Cu2CdSnSSe3 (space group #8), uniaxial strain ε = +2% along [010] by r2SCAN+rVV10 (remark: doubtful: the gap is so narrow that the bands may be crossed or inverted) => calculated E_g^dir 0.054 eV
chalcopyrite CuGaSe2 (space group #122), pressurized to 0.5 GPa by GGA-PBEsol => calculated E_g^dir 0.167 eV [lab value: CuGaSe2 (I-42d): band gap = 1.66 eV (bulk sample grown by CVD)]
zincblende InN, pressurized to 5 GPa by r2SCANh => calculated E_g^dir 0.590 eV [lab value: InN (zincblende, F-43m) at ambient pressure: band gap = 0.61 eV (direct)]
YScAl2N4 (space group C2/m), -1.2% biaxial strain in the (010) plane by GGA-PBEsol => calculated E_g^dir 1.558 eV
HgMg3Se3Te (space group #156), +2.4% (11-20) biaxial strain, out-of-plane dimension fixed by r2SCAN+D3(BJ)-ATM => calculated E_g^dir 0.826 eV
Y2Sc2AlN5 (space group #160), uniaxial strain ε = +2% along [1-100] by revTPSS (remark: doubtful: the gap is so narrow that the bands may be crossed or inverted) => calculated E_g^dir 0.937 eV
MgB2GeO6 (space group #148), +4.5% (11-20) biaxial strain, out-of-plane dimension fixed by LDA => calculated E_g^dir 3.952 eV
MgGeP2 (space group I-42d), -2% biaxial strain in the (100) plane by HSE => calculated E_g^dir 1.956 eV, total energy per atom referenced to zero strain 6.032 meV/atom, average in-plane stress (tensile positive) -2.236 GPa [lab value: unstrained MgGeP2 (sphalerite, F-43m): band gap = 2.0 eV]